Simulation summary

[rev-vdW-DF2] the reaction NH3* → NH2* + H* on Rh(211) precovered with 5.6 Cl per nm², 1.07 nm² cell (remark: not checked against measurements): reaction energy with each species adsorbed separately = 0.63 eV
[r²SCAN+rVV10//rev-vdW-DF2] NH₃* dissociation to NH₂* + H* on the (110) face of Al-terminated D0₂₃ (ZrAl3-type) ZrAl₃ (remark: not checked against measurements): reaction energy with each species adsorbed separately = -0.93 eV
[r²SCAN+rVV10//rev-vdW-DF2] reaction Cu(acac)2* → Cu(CH3C(O)CHC(CH2)O)(acac)* + H* on Al/Cu-terminated η2-CuAl(001) (axes b < c < a), acac: acetylacetonate (remark: this method puts whole depositions too far uphill): reaction energy with each species adsorbed separately = -0.74 eV
[optB88-vdW//rev-vdW-DF2] dissociation of adsorbed N2H4 into 2 adsorbed NH2 on Ir(211) at a Cp precoverage of 1.6 nm⁻², in-plane cell area 1.82 nm² (remark: not checked against measurements): reaction energy with each species adsorbed separately = -2.52 eV
[HSE06-D3(BJ)//r²SCAN+rVV10] otherwise H-covered Ge(001)-2×1, reaction Ga(C2H5)2* → GaH(C2H5)* + C2H4(g) (β-hydride elimination; the group's β H atom goes to the Ga atom that bore the alkyl) at the two atoms of one dimer (Ge-Ga(C2H5)2 and Ge-H), 2.56 nm² cell (remark: not checked against measurements): reaction energy ΔEr to the isolated products = 1.61 eV, pre-desorption reaction energy (to adsorbed products) = 0.99 eV, E_des (product) = 0.61 eV
[HSE06-D3(BJ)//r²SCAN+rVV10] a-SiO₂ slab with a surface OH concentration of 4.1 per nm², reaction O-H* + O-Sn(iPr)(NMe2)2* → (O)2Sn(iPr)(NMe2)* + HNMe2 (later ligand exchange; following O-H* + Sn(iPr)(NMe2)3 → O-Sn(iPr)(NMe2)2* + HNMe2; the grafted Sn is bonded to one O of the surface), periodic cell with a 1.45 nm² cross section (remark: not checked against measurements; one patch of a glass that a learned potential made): reaction energy, separated-product limit, at the best site found = 0.41 eV
[RPBE//rev-vdW-DF2] reaction H₂O* → OH* + H* on Ru(101̄5) precovered with 0.6 p-cymene per nm², 1.69 nm² cell, cymene: p-cymene (remark: not checked against measurements; the search may have missed a lower arrangement of the layer): reaction energy with each species adsorbed separately = -0.74 eV
[rev-vdW-DF2] CCCHC(C)O* → CCCHCC* + O*, Al/Cu-terminated θ-CuAl₂(101) (remark: not checked against measurements): reaction energy with each species adsorbed separately = -0.78 eV
[rev-vdW-DF2] CH₃CH(ads) → CH₃C(ads) + H(ads) on C54-TiSi₂(131) (Si/Ti termination, a < b < c) (remark: not checked against measurements): reaction energy with each species adsorbed separately = 0.31 eV
[r²SCAN+rVV10//rev-vdW-DF2] MoSi₂(110) surface step SiClI₂(a) → SiClI(a) + I(a) (tetragonal phase, Mo/Si-terminated) (remark: not checked against measurements): reaction energy with each species adsorbed separately = -0.03 eV
[r²SCAN+rVV10//rev-vdW-DF2] the reaction CoCl2* → CoCl* + Cl* on Co/Si-terminated CoSi(100) precovered with 13.7 Si per nm², 1.17 nm² cell (remark: this method puts whole depositions too far uphill; it may split as it lands; the surface itself rearranges; the layer rearranges into a higher form than its reference, and a lower one may exist; the slab's lower magnetic state isn't used): reaction energy with each species adsorbed separately = -0.76 eV
[rev-vdW-DF2] reaction Hf(CH3O)(MeCp)2(CH3)* → Hf(MeCp)2(CH3)* + CH3O* on Hf/N-terminated HfN(100) (remark: this method puts whole depositions too far uphill): reaction energy with each species adsorbed separately = 0.23 eV